DFT results

According to r2SCAN on r2SCAN+rVV10 geometries, intact adsorbed OCH3 on pristine Cu(111) (adsorbed at an areal density of 1.14/nm²) has a work function (WF) of the surface with the adsorbed species of 4.37 eV. According to PBE0-D3(BJ) on r2SCAN+rVV10 geometries, the reaction Ge-Se + H2 → Ge-H + H-Se of one molecule with one Ge-Se bond in GeSe glass (scission of a representative 2.52 Å bond, with 3 Se around the attacked germanium and 2 Ge subtending 109° at the leaving selenium) (remark: barely checked against measurements; a learned potential made the glass; probably about 0.2 eV too low, to judge by coupled cluster on molecules; the attacked bond doesn't fully break) has an E_TS − E(lowest state of the molecule beside the bond) of 1.48 eV. At the r2SCAN with a full core hole level, an O atom (neighbours Ga at 1.85 Å (which has 4 O), Ga at 1.92 Å (4 O), Ga at 2.01 Å (5 O), Zn at 2.22 Å (4 O); 2.58 Å from the defect) at an O vacancy (charge +2; the missing O was bonded to 1 Ga and 3 Zn; nearest metals Ga at 2.1 Å, Zn at 2.2 Å, Zn at 2.2 Å, Zn at 2.2 Å and Ga at 3.0 Å) in amorphous Ga-Zn oxide (Ga:Zn = 1:1) (1 eV broadening, energy scale calibrated to ZnO's measured peak) (remark: not checked against measurements; a learned potential made the glass; includes a lasting rearrangement of the glass) shows an oxygen K-edge photoabsorption cross section at peak 1 of 3 of 1.41 Mb, an absolute height of the 2nd of 3 peaks in the oxygen K-edge absorption spectrum of 0.83 Mb and an O K-edge XAS peak height (absolute cross section, 3rd of 3 peaks) of 1.01 Mb. According to r2SCAN+rVV10, a single Sb adatom on clean GaAs(110) has a minimum adatom–Ga distance at the TS of the lowest-barrier hop of 2.74 angstrom, a saddle-point height over the outermost atom of the clean surface, lowest-energy hopping path of 1.29 angstrom, a QTAIM (Bader) charge at the saddle point of the lowest-barrier hop of 0.14 e and an abs(μ_spin) on the adatom (Hirshfeld, easiest-hop saddle) of 0.41 μ_B.